{"compound": "gaseous WBr6", "system": "name: tungsten hexabromide", "method": "binary-encounter-Bethe (BEB) theory on G0W0 levels//ωB97X-D3(BJ)", "remark": "not checked against measurements", "peak electron-impact TICS [Å²]": 31.8, "peak position of the electron-impact ionization cross section [eV]": 60}
{"compound": "α-Al2O3", "system": "C_Al–Ga_Al complex, charge +3, C1 symmetry, atom: the defect's C, with 3 O as neighbours", "method": "r2SCAN meta-GGA", "Einstein wavenumber ν̃_E in the stiffest direction with the remaining atoms held fixed [cm-1]": 1241, "Einstein wavenumber along the intermediate principal axis (all other atoms fixed) [cm-1]": 1213, "ν̃_E (softest axis, all other atoms fixed) [cm-1]": 735}
{"compound": "the gas-phase reaction Ru(C2H5)Cp(CO)2 + SiH(OSiH3)3 → RuH(C2H5)(CO)2 + Si(OSiH3)3(cyclo[CHCHCHCHCH])", "system": "second reactant: a molecular model of a hydride; surface modeled: silica", "method": "ωB97X-D3(BJ)", "bond length r(Ru–C) (reactant 1, reacting bond) [Å]": 2.25, "Ru–C Mayer bond order in the first reactant (reacting bond)": 1.82, "Hirshfeld charge of Ru in the first reactant [e]": 0.33, "length of the silicon–hydrogen bond that reacts in the second reactant [Å]": 1.47, "second-reactant Mayer bond order for the Si–H bond that undergoes reaction": 0.97, "second reactant's Hirshfeld charge on the reaction-site silicon atom [e]": 0.56}
{"compound": "clean β-Si3N4(0001) surface", "system": "surface Si atom (bonded to 4 N; 0.6 Å below the adsorbate-free surface's top heavy atom) beside reacted SF6 (split into F2S (on N) and 4 × F (on Si)), at a coverage of 0.67/nm²", "method": "r2SCAN+rVV10", "remark": "the surface is metastable, as it has a lower form; other products may be lower", "shortest Si–N bond [Å]": 1.70, "largest bonded Si–N distance [Å]": 1.90}
{"compound": "monoclinic ZrO2", "space_group": "P21/c", "system": "Al on Zr's site next to Al on Zr's site, charge -1, spin 1/2, about C1 symmetry, nucleus: Zr with 7 O at 2.03 to 2.33 Å, 2.22 Å from the atom with the most spin", "method": "HSE06 hybrid DFT", "remark": "this charge is never the stable one; the isotropic part lacks core polarization", "axial hyperfine parameter b of ⁹¹Zr (defined by A∥ = a + 2b) [MHz]": -1.57}
{"compound": "gaseous AlH2I", "system": "name: dihydridoiodoaluminium", "method": "binary-encounter-Bethe (BEB) theory on G0W0 levels//ωB97X-D3(BJ)", "remark": "not checked against measurements", "total electron ionization cross section at 12 eV [Å²]": 0.800, "total electron ionization cross section at 15 eV [Å²]": 2.70, "total electron ionization cross section at 20 eV [Å²]": 5.38, "total electron ionization cross section at 30 eV [Å²]": 8.30, "total electron ionization cross section at 50 eV [Å²]": 9.68, "total electron ionization cross section at 70 eV [Å²]": 9.42}
{"compound": "adsorbed Mg4 cluster on an α-cristobalite SiO2(101) slab with areal densities of 2.4 nm⁻² for OSi(CH3)3 and 2.4 nm⁻² for OH", "system": "most favorable adsorption geometry found, cluster unreacted with the surface", "method": "rev-vdW-DF2", "remark": "the same calculation in r2SCAN+rVV10 missed its lab check; an atom lies within the surface; includes the cost of raising sunken adatoms to the surface", "Eb = [n E_adatom/slab − E_cluster/slab − (n − 1) E_slab]/n [eV]": 0.19}
{"compound": "c-BP", "system": "Au_B defect", "method": "DD-RSH-CAM", "lowest stable net charge [e]": -1}